Relaxed structures from a DFT study of these cases:
- B on Si's site with added H near the interface of pseudomorphic Si0.75Ge0.25 on Si(001)
- B on Si's site near the interface of pseudomorphic Si0.75Ge0.25 on Si(001)

They can include metastable forms and reference structures, such as a clean host or a free molecule. Learned potentials proposed many of the starting structures, and made any amorphous part.

A periodic cell (BGe30HSi209, charge -2), relaxed in r2SCAN:
241
Lattice="12.174 0 0 0 12.174 0 0 0 32.9198" pbc="T T T"
Si 7.914 0.597 0.694
Si 11.563 1.852 0.7
Si 3.037 3.031 0.717
Si 6.679 4.285 0.696
Ge 10.342 5.473 0.722
Si 1.828 6.683 0.715
Si 5.468 7.924 0.712
Ge 9.12 9.133 0.72
Ge 0.628 10.308 0.697
Si 4.268 11.563 0.721
Ge 0.012 0.024 2.098
Si 3.658 1.213 2.09
Ge 7.309 2.442 2.093
Si 10.967 3.631 2.116
Si 2.407 4.849 2.071
Si 6.105 6.107 2.065
Si 9.749 7.307 2.129
Si 1.229 8.478 2.117
Si 4.856 9.737 2.097
Si 8.473 10.977 2.097
Si 1.863 0.608 3.481
Si 5.469 1.795 3.474
Si 9.162 3.027 3.491
Si 0.603 4.274 3.473
Ge 4.248 5.495 3.452
Si 7.91 6.708 3.451
Si 11.579 7.893 3.489
Si 3.038 9.134 3.479
Si 6.671 10.349 3.474
Ge 10.306 11.565 3.511
Si 7.296 8.514 4.81
Si 10.972 9.707 4.847
Si 2.463 10.971 4.843
Si 6.087 -0.001 4.854
Si 9.718 1.24 4.912
Ge 1.21 2.433 4.883
Ge 4.87 3.623 4.892
Ge 8.532 4.876 4.87
Si 0.005 6.077 4.874
Si 3.613 7.318 4.857
Si 7.885 0.634 6.245
Si 1.824 6.683 6.245
Ge 5.479 7.882 6.227
Ge 9.136 9.077 6.225
Ge 0.616 10.365 6.245
Si 4.261 11.61 6.219
Si 11.535 1.825 6.287
Si 3.031 3.046 6.301
Si 6.707 4.249 6.282
Si 10.382 5.463 6.271
Si 3.657 1.22 7.638
Si 7.301 2.435 7.643
Si 2.432 4.875 7.644
Si 6.08 6.049 7.648
Si 9.726 7.246 7.644
Si 1.212 8.499 7.609
Ge 4.88 9.783 7.626
Ge 8.533 10.969 7.642
Si 12.17 0.029 7.666
Si 10.959 3.648 7.66
Si 1.835 0.626 9.01
Si 5.474 1.85 9.006
Si 9.125 3.029 9.019
Si 0.617 4.262 9.023
Si 4.263 5.439 9.016
Si 7.905 6.645 9
Ge 11.563 7.907 9.03
Ge 3.008 9.143 9.034
Si 6.706 10.344 9.037
Si 10.368 11.581 9.049
Ge 6.114 0.022 10.406
Si 9.715 1.215 10.405
Si 1.261 2.449 10.38
Si 4.864 3.638 10.413
Si 8.486 4.84 10.379
Si 0.04 6.068 10.419
Ge 3.658 7.263 10.438
Ge 7.304 8.486 10.417
Si 10.955 9.764 10.426
Si 2.388 10.994 10.408
Si 7.925 0.647 11.836
Ge 11.593 1.794 11.758
Si 3.039 3.056 11.795
Si 6.689 4.256 11.78
Ge 10.324 5.507 11.754
Si 1.829 6.642 11.838
Si 5.492 7.835 11.845
Si 9.141 9.164 11.792
Si 0.61 10.337 11.789
Ge 4.227 11.592 11.811
Si 1.248 8.513 13.139
Si 3.645 1.268 13.203
Si 7.267 2.463 13.194
Ge 10.963 3.653 13.19
Si 2.52 4.863 13.223
Si 6.066 6.016 13.225
Si 9.692 7.343 13.151
Ge 4.883 9.702 13.204
Si 8.521 10.972 13.169
Si 0.013 12.132 13.18
Si 1.835 0.575 14.527
Si 9.098 3.068 14.537
Si 0.667 4.245 14.52
Si 7.903 6.697 14.533
Ge 11.557 7.933 14.516
Si 10.35 11.556 14.53
Si 3.03 9.066 14.572
Si 6.723 10.386 14.575
Ge 5.4 2.012 14.686
Si 4.365 5.284 14.723
Si 6.077 0.042 15.916
Ge 9.718 1.223 15.921
Ge 1.292 2.433 15.939
B 4.812 3.642 15.903
Si 8.49 4.869 15.894
Ge 0.011 6.051 15.931
Si 3.673 7.229 15.904
Si 7.298 8.524 15.906
Si 10.946 9.763 15.925
Si 2.448 10.931 15.901
H 6.07 5.856 16.021
Si 6.405 4.467 16.93
Si 3.271 3.113 17.14
Si 7.862 0.64 17.323
Si 11.582 1.84 17.297
Si 10.303 5.441 17.282
Si 1.861 6.699 17.301
Si 5.469 7.914 17.269
Si 9.119 9.133 17.273
Si 0.612 10.359 17.27
Si 4.261 11.578 17.272
Si 7.225 2.58 18.509
Si 0.004 0.007 18.64
Si 3.679 1.275 18.587
Si 2.486 4.836 18.595
Si 6.062 6.082 18.623
Si 9.728 7.294 18.626
Si 1.22 8.529 18.634
Si 4.865 9.75 18.62
Si 8.508 10.965 18.63
Si 10.94 3.645 18.657
Si 9.064 3.034 19.944
Si 1.853 0.638 19.961
Si 5.513 1.839 19.956
Si 0.635 4.255 19.961
Si 4.261 5.484 20.004
Si 7.895 6.678 19.981
Si 11.56 7.91 19.982
Si 3.046 9.143 19.992
Si 6.686 10.35 19.994
Si 10.34 11.568 19.989
Si 6.084 0.016 21.34
Si 9.72 1.235 21.33
Si 1.22 2.438 21.344
Si 4.873 3.642 21.341
Si 8.522 4.857 21.338
Si 0.014 6.08 21.333
Si 7.298 8.514 21.341
Si 10.952 9.739 21.346
Si 2.44 10.979 21.338
Si 3.645 7.31 21.354
Si 7.911 0.608 22.706
Si 11.556 1.829 22.694
Si 3.047 3.045 22.706
Si 6.694 4.259 22.705
Si 10.353 5.471 22.693
Si 1.822 6.703 22.713
Si 5.476 7.914 22.711
Si 9.124 9.128 22.706
Si 0.61 10.359 22.7
Si 4.265 11.572 22.707
Si 12.167 0.007 24.065
Si 3.649 1.22 24.073
Si 7.304 2.434 24.071
Si 10.958 3.652 24.067
Si 2.434 4.871 24.07
Si 6.086 6.085 24.07
Si 9.742 7.298 24.062
Si 1.213 8.531 24.069
Si 4.868 9.743 24.071
Si 8.519 10.957 24.071
Si 1.821 0.612 25.432
Si 5.477 1.826 25.434
Si 9.13 3.043 25.432
Si 0.608 4.262 25.433
Si 4.26 5.479 25.433
Si 7.916 6.692 25.43
Si 11.561 7.917 25.432
Si 3.042 9.133 25.433
Si 6.693 10.348 25.435
Si 10.345 11.567 25.434
Si 6.083 0 26.799
Si 9.738 1.219 26.801
Si 1.216 2.438 26.799
Si 4.868 3.652 26.797
Si 8.52 4.866 26.798
Si 12.172 6.089 26.797
Si 3.649 7.305 26.794
Si 7.306 8.52 26.794
Si 10.954 9.741 26.798
Si 2.432 10.96 26.796
Si 7.909 0.609 28.162
Si 11.565 1.829 28.165
Si 3.044 3.045 28.162
Si 6.692 4.258 28.162
Si 10.345 5.476 28.16
Si 1.825 6.698 28.16
Si 5.478 7.91 28.154
Si 9.128 9.133 28.162
Si 0.609 10.348 28.16
Si 4.257 11.567 28.163
Si 0.003 0.001 29.524
Si 3.651 1.22 29.529
Si 7.298 2.432 29.529
Si 10.955 3.654 29.533
Si 2.435 4.872 29.524
Si 6.078 6.084 29.523
Si 9.732 7.301 29.521
Si 1.219 8.524 29.525
Si 4.871 9.735 29.517
Si 8.519 10.959 29.528
Si 1.827 0.608 30.893
Si 5.473 1.826 30.901
Si 9.123 3.039 30.892
Si 0.614 4.264 30.891
Si 4.255 5.479 30.896
Si 7.901 6.696 30.883
Si 11.562 7.907 30.878
Si 3.053 9.124 30.887
Si 6.69 10.349 30.887
Si 10.35 11.572 30.885
Si 8.494 4.866 32.241
Si 0.017 6.096 32.249
Si 7.274 8.514 32.245
Si 10.952 9.734 32.224
Si 2.472 10.959 32.243
Si 9.742 1.217 32.262
Si 1.218 2.436 32.258
Si 4.856 3.653 32.266
Si 3.648 7.303 32.269
Si 6.085 12.17 32.261

A periodic cell (BGe30HSi209, charge -1, net moment 1 μB), relaxed in r2SCAN:
241
Lattice="12.174 0 0 0 12.174 0 0 0 32.9198" pbc="T T T"
Si 7.911 0.603 0.691
Si 11.56 1.858 0.697
Si 3.034 3.036 0.714
Si 6.676 4.291 0.694
Ge 10.34 5.48 0.719
Si 1.825 6.688 0.714
Si 5.466 7.93 0.711
Ge 9.117 9.139 0.717
Ge 0.625 10.313 0.695
Si 4.264 11.569 0.718
Ge 0.008 0.03 2.093
Si 3.654 1.22 2.085
Ge 7.306 2.448 2.087
Si 10.966 3.639 2.111
Si 2.403 4.855 2.067
Si 6.101 6.113 2.061
Si 9.745 7.314 2.126
Si 1.225 8.484 2.115
Si 4.85 9.743 2.092
Si 8.468 10.983 2.093
Ge 4.243 5.505 3.445
Si 7.905 6.718 3.444
Si 1.858 0.617 3.473
Si 5.464 1.805 3.466
Si 9.159 3.038 3.481
Si 0.599 4.283 3.468
Si 11.574 7.902 3.484
Si 3.033 9.144 3.474
Si 6.664 10.361 3.466
Ge 10.301 11.575 3.503
Si 6.082 0.012 4.845
Si 3.606 7.327 4.85
Si 7.288 8.526 4.796
Si 10.966 9.717 4.837
Si 2.458 10.983 4.834
Si 9.717 1.252 4.898
Ge 1.205 2.441 4.876
Ge 4.864 3.634 4.883
Ge 8.527 4.885 4.859
Si 0 6.086 4.865
Si 7.882 0.652 6.228
Si 1.817 6.697 6.237
Ge 5.474 7.895 6.215
Ge 9.125 9.092 6.21
Ge 0.61 10.38 6.234
Si 4.255 11.627 6.208
Si 11.529 1.834 6.279
Si 3.025 3.059 6.291
Si 6.702 4.262 6.27
Si 10.376 5.473 6.26
Si 3.65 1.235 7.629
Si 7.297 2.449 7.628
Si 10.952 3.658 7.649
Si 2.422 4.887 7.631
Si 6.075 6.062 7.632
Si 9.711 7.259 7.623
Si 1.205 8.516 7.597
Ge 4.876 9.799 7.607
Ge 8.532 10.991 7.622
Si 12.162 0.039 7.66
Si 1.827 0.641 9.001
Si 5.471 1.865 8.99
Si 9.118 3.04 9.007
Si 0.608 4.275 9.009
Si 4.256 5.456 8.994
Si 7.898 6.656 8.984
Ge 11.541 7.933 9.002
Ge 3.002 9.17 9.015
Si 6.704 10.375 9.006
Si 10.359 11.593 9.043
Ge 6.112 0.041 10.391
Si 9.708 1.229 10.395
Si 1.247 2.461 10.371
Si 4.86 3.657 10.391
Si 8.48 4.849 10.367
Si 0.006 6.091 10.377
Ge 3.653 7.284 10.408
Ge 7.313 8.521 10.372
Si 10.943 9.773 10.418
Si 2.383 11.013 10.403
Ge 10.316 5.513 11.745
Si 7.921 0.655 11.825
Ge 11.582 1.805 11.754
Si 3.046 3.051 11.771
Si 6.684 4.248 11.767
Si 1.789 6.701 11.776
Si 5.491 7.906 11.787
Si 9.129 9.169 11.789
Si 0.6 10.356 11.776
Ge 4.225 11.626 11.801
Si 2.394 4.872 13.114
Si 6.124 6.093 13.127
Si 9.687 7.341 13.149
Si 1.228 8.536 13.129
Si 3.642 1.289 13.217
Si 7.27 2.466 13.195
Ge 10.953 3.663 13.188
Ge 4.877 9.734 13.188
Si 8.521 10.982 13.162
Si 0.006 12.146 13.172
Si 4.185 5.693 14.364
Si 1.825 0.592 14.521
Si 9.087 3.079 14.543
Si 0.643 4.252 14.541
Si 7.904 6.699 14.546
Ge 11.545 7.948 14.514
Si 3.009 9.134 14.547
Si 10.35 11.563 14.524
Si 6.725 10.375 14.559
Ge 5.435 1.958 14.696
H 4.59 4.459 15.368
Si 6.086 0 15.93
Ge 9.736 1.232 15.918
Ge 1.307 2.439 15.94
Si 8.44 4.856 15.925
Ge 12.163 6.066 15.931
Si 3.63 7.34 15.928
Si 7.303 8.53 15.905
Si 10.942 9.774 15.925
Si 2.431 10.962 15.909
B 4.956 3.439 16.133
Si 3.26 3.054 17.222
Si 6.551 4.166 17.199
Si 7.893 0.588 17.31
Si 11.598 1.837 17.305
Si 10.284 5.446 17.288
Si 1.846 6.677 17.311
Si 5.487 7.898 17.273
Si 9.127 9.121 17.278
Si 0.609 10.353 17.276
Si 4.265 11.544 17.28
Si 3.673 1.211 18.632
Si 7.293 2.436 18.633
Si 2.49 4.823 18.613
Si 6.074 6.03 18.596
Si 9.733 7.292 18.638
Si 1.221 8.52 18.639
Si 4.868 9.718 18.638
Si 0.005 12.17 18.65
Si 10.952 3.646 18.653
Si 8.519 10.938 18.652
Si 1.84 0.609 19.994
Si 5.488 1.806 20.009
Si 9.122 3.031 20
Si 0.636 4.25 19.973
Si 4.269 5.476 20.003
Si 7.895 6.668 19.973
Si 11.566 7.901 19.994
Si 3.044 9.123 20.005
Si 6.691 10.33 20.006
Si 10.35 11.553 20.004
Si 0.017 6.072 21.346
Si 9.735 1.206 21.362
Si 1.22 2.429 21.355
Si 4.874 3.642 21.36
Si 8.52 4.86 21.355
Si 3.653 7.296 21.366
Si 7.297 8.494 21.352
Si 10.958 9.725 21.361
Si 2.441 10.955 21.361
Si 6.091 12.158 21.371
Si 7.916 0.594 22.728
Si 11.566 1.82 22.716
Si 3.045 3.039 22.72
Si 6.698 4.251 22.722
Si 10.356 5.468 22.706
Si 1.827 6.689 22.723
Si 5.478 7.903 22.726
Si 9.127 9.112 22.713
Si 0.611 10.342 22.719
Si 4.262 11.557 22.728
Si 3.651 1.213 24.083
Si 7.306 2.424 24.084
Si 10.956 3.646 24.078
Si 2.435 4.863 24.083
Si 6.088 6.076 24.084
Si 9.744 7.291 24.076
Si 1.218 8.516 24.083
Si 4.871 9.73 24.086
Si 8.523 10.94 24.083
Si -0.001 12.168 24.08
Si 1.824 0.606 25.443
Si 5.478 1.82 25.444
Si 9.132 3.036 25.443
Si 0.607 4.257 25.443
Si 4.261 5.472 25.445
Si 7.918 6.686 25.442
Si 11.565 7.908 25.444
Si 3.043 9.126 25.444
Si 6.696 10.34 25.447
Si 10.349 11.558 25.444
Si 9.739 1.211 26.807
Si 1.216 2.432 26.807
Si 4.869 3.646 26.806
Si 8.52 4.86 26.806
Si 12.172 6.082 26.807
Si 3.651 7.299 26.804
Si 7.308 8.513 26.804
Si 10.957 9.734 26.807
Si 2.434 10.954 26.805
Si 6.085 12.168 26.806
Si 7.909 0.606 28.167
Si 11.565 1.826 28.17
Si 3.043 3.042 28.168
Si 6.691 4.255 28.169
Si 10.344 5.472 28.167
Si 1.826 6.695 28.166
Si 5.479 7.907 28.162
Si 9.13 9.129 28.169
Si 0.61 10.346 28.166
Si 4.258 11.564 28.169
Si 0.003 -0.001 29.528
Si 3.65 1.218 29.533
Si 7.297 2.429 29.533
Si 10.954 3.651 29.537
Si 2.434 4.87 29.528
Si 6.077 6.081 29.528
Si 9.732 7.299 29.526
Si 1.219 8.522 29.529
Si 4.871 9.733 29.522
Si 8.519 10.957 29.532
Si 1.825 0.61 30.895
Si 5.472 1.828 30.902
Si 9.122 3.041 30.894
Si 0.613 4.265 30.893
Si 4.253 5.48 30.899
Si 7.9 6.697 30.886
Si 11.561 7.909 30.88
Si 3.051 9.125 30.89
Si 6.689 10.35 30.889
Si 10.349 11.574 30.888
Si 8.492 4.868 32.241
Si 0.016 6.098 32.248
Si 7.272 8.517 32.245
Si 10.95 9.736 32.223
Si 2.469 10.961 32.243
Si 9.74 1.22 32.262
Si 1.216 2.438 32.257
Si 4.854 3.654 32.266
Si 3.646 7.305 32.27
Si 6.083 12.172 32.261

A periodic cell (BGe30HSi209, charge -2), relaxed in r2SCAN:
241
Lattice="12.174 0 0 0 12.174 0 0 0 32.9198" pbc="T T T"
Si 7.914 0.601 0.691
Si 11.562 1.857 0.697
Si 3.037 3.034 0.715
Si 6.678 4.289 0.694
Ge 10.342 5.478 0.719
Si 1.827 6.686 0.715
Si 5.468 7.928 0.712
Ge 9.12 9.137 0.718
Ge 0.627 10.31 0.696
Si 4.267 11.567 0.719
Ge 0.009 0.029 2.094
Si 3.656 1.218 2.085
Ge 7.309 2.446 2.087
Si 10.968 3.638 2.112
Si 2.404 4.852 2.067
Si 6.103 6.111 2.061
Si 9.746 7.313 2.128
Si 1.226 8.482 2.117
Si 4.852 9.741 2.093
Si 8.469 10.981 2.094
Ge 4.245 5.503 3.445
Si 7.907 6.716 3.445
Si 1.861 0.616 3.473
Si 5.466 1.804 3.466
Si 9.162 3.037 3.482
Si 0.601 4.282 3.468
Si 11.575 7.9 3.486
Si 3.035 9.142 3.476
Si 6.666 10.359 3.466
Ge 10.302 11.573 3.504
Si 6.084 0.01 4.845
Si 7.289 8.524 4.796
Si 10.968 9.715 4.837
Si 2.46 10.981 4.834
Si 9.719 1.25 4.897
Ge 1.206 2.439 4.876
Ge 4.866 3.632 4.883
Ge 8.528 4.883 4.86
Si 0.001 6.084 4.866
Si 3.607 7.325 4.851
Si 7.885 0.65 6.228
Si 1.818 6.695 6.238
Ge 5.476 7.893 6.216
Ge 9.127 9.091 6.211
Ge 0.612 10.379 6.235
Si 4.256 11.626 6.209
Si 11.531 1.833 6.28
Si 3.027 3.057 6.293
Si 6.703 4.26 6.271
Si 10.378 5.472 6.261
Si 3.652 1.234 7.63
Si 7.299 2.447 7.629
Si 10.954 3.656 7.649
Si 2.424 4.886 7.632
Si 6.076 6.059 7.633
Si 9.711 7.257 7.624
Si 1.206 8.514 7.598
Ge 4.877 9.798 7.608
Ge 8.534 10.991 7.623
Si 12.164 0.038 7.662
Si 1.83 0.64 9.002
Si 5.473 1.864 8.991
Si 9.12 3.038 9.007
Si 0.61 4.273 9.009
Si 4.257 5.454 8.994
Si 7.9 6.654 8.985
Ge 11.541 7.932 9.002
Ge 3.004 9.168 9.017
Si 6.706 10.374 9.007
Si 10.362 11.592 9.044
Ge 6.114 0.04 10.392
Si 9.71 1.227 10.394
Si 1.249 2.46 10.371
Si 4.861 3.656 10.392
Si 8.481 4.846 10.367
Si 0.008 6.09 10.376
Ge 3.654 7.281 10.41
Ge 7.314 8.518 10.372
Si 10.944 9.771 10.419
Si 2.385 11.011 10.404
Ge 10.317 5.511 11.745
Si 7.924 0.654 11.827
Ge 11.585 1.803 11.755
Si 3.048 3.05 11.773
Si 6.687 4.246 11.769
Si 1.79 6.699 11.777
Si 5.493 7.903 11.791
Si 9.13 9.167 11.79
Si 0.602 10.354 11.777
Ge 4.227 11.625 11.804
Si 2.396 4.87 13.114
Si 6.126 6.089 13.128
Si 1.231 8.533 13.129
Si 3.644 1.287 13.219
Si 7.273 2.464 13.196
Ge 10.955 3.661 13.189
Si 9.688 7.338 13.15
Ge 4.878 9.731 13.19
Si 8.524 10.98 13.163
Si 0.009 12.143 13.173
Si 4.184 5.694 14.36
Si 1.828 0.588 14.521
Si 9.089 3.077 14.543
Si 0.646 4.249 14.541
Si 7.906 6.696 14.547
Ge 11.547 7.946 14.514
Si 3.011 9.13 14.548
Si 10.352 11.56 14.525
Si 6.727 10.374 14.559
Ge 5.439 1.956 14.697
H 4.594 4.462 15.376
Ge 9.738 1.23 15.918
Ge 1.312 2.436 15.94
Si 8.443 4.854 15.926
Ge 12.166 6.063 15.932
Si 3.632 7.337 15.928
Si 7.306 8.527 15.905
Si 10.944 9.771 15.926
Si 2.432 10.959 15.911
Si 6.088 12.172 15.931
B 4.96 3.439 16.136
Si 3.264 3.051 17.224
Si 6.555 4.163 17.202
Si 7.896 0.585 17.312
Si 11.602 1.834 17.305
Si 10.287 5.443 17.289
Si 1.849 6.673 17.312
Si 5.489 7.895 17.274
Si 9.13 9.118 17.279
Si 0.611 10.35 17.277
Si 4.268 11.54 17.281
Si 3.676 1.206 18.632
Si 7.297 2.432 18.635
Si 2.494 4.82 18.613
Si 6.077 6.027 18.597
Si 9.736 7.289 18.639
Si 1.224 8.516 18.64
Si 4.871 9.714 18.638
Si 10.956 3.643 18.654
Si 8.522 10.934 18.653
Si 0.008 12.167 18.65
Si 1.844 0.606 19.994
Si 5.491 1.802 20.01
Si 9.127 3.028 20.001
Si 0.64 4.247 19.974
Si 4.273 5.472 20.004
Si 7.899 6.665 19.974
Si 11.57 7.898 19.995
Si 3.048 9.12 20.006
Si 6.695 10.326 20.007
Si 10.353 11.55 20.006
Si 0.02 6.069 21.347
Si 9.738 1.202 21.363
Si 1.224 2.426 21.357
Si 4.878 3.638 21.361
Si 8.524 4.857 21.356
Si 3.656 7.293 21.366
Si 7.301 8.49 21.353
Si 10.961 9.721 21.362
Si 2.444 10.951 21.362
Si 6.094 12.154 21.372
Si 7.919 0.59 22.729
Si 11.57 1.817 22.717
Si 3.049 3.036 22.721
Si 6.702 4.247 22.723
Si 10.359 5.465 22.707
Si 1.831 6.686 22.724
Si 5.481 7.9 22.727
Si 9.13 9.109 22.715
Si 0.615 10.339 22.719
Si 4.266 11.554 22.729
Si 3.654 1.209 24.084
Si 7.309 2.421 24.084
Si 10.96 3.642 24.079
Si 2.438 4.859 24.084
Si 6.091 6.073 24.085
Si 9.747 7.288 24.078
Si 1.221 8.513 24.083
Si 4.874 9.727 24.086
Si 8.526 10.936 24.084
Si 0.003 12.165 24.08
Si 1.828 0.603 25.444
Si 5.481 1.817 25.445
Si 9.135 3.033 25.444
Si 0.611 4.254 25.444
Si 4.264 5.468 25.445
Si 7.921 6.684 25.443
Si 11.568 7.905 25.445
Si 3.046 9.123 25.445
Si 6.699 10.337 25.448
Si 10.352 11.555 25.445
Si 9.742 1.208 26.807
Si 1.219 2.429 26.807
Si 4.871 3.642 26.807
Si 8.523 4.856 26.807
Si 0.001 6.079 26.808
Si 3.654 7.296 26.805
Si 7.311 8.509 26.806
Si 10.96 9.73 26.807
Si 2.437 10.951 26.806
Si 6.088 12.164 26.807
Si 7.912 0.603 28.167
Si 11.568 1.823 28.17
Si 3.046 3.04 28.169
Si 6.694 4.252 28.169
Si 10.347 5.469 28.167
Si 1.829 6.692 28.168
Si 5.481 7.904 28.164
Si 9.133 9.127 28.169
Si 0.613 10.344 28.167
Si 4.26 11.561 28.171
Si 3.652 1.216 29.534
Si 7.3 2.426 29.533
Si 10.956 3.648 29.538
Si 2.437 4.868 29.529
Si 6.08 6.078 29.529
Si 9.734 7.295 29.527
Si 1.221 8.52 29.53
Si 4.872 9.73 29.523
Si 8.521 10.954 29.532
Si 0.005 12.171 29.529
Si 1.828 0.608 30.896
Si 5.475 1.825 30.903
Si 9.124 3.039 30.895
Si 0.615 4.262 30.894
Si 4.256 5.478 30.901
Si 7.903 6.695 30.886
Si 11.563 7.906 30.881
Si 3.053 9.123 30.892
Si 6.691 10.348 30.89
Si 10.351 11.572 30.889
Si 8.494 4.865 32.242
Si 0.018 6.095 32.248
Si 7.274 8.514 32.245
Si 10.952 9.733 32.223
Si 2.471 10.959 32.244
Si 9.742 1.217 32.262
Si 1.219 2.436 32.258
Si 4.856 3.651 32.267
Si 3.648 7.302 32.271
Si 6.085 12.169 32.261
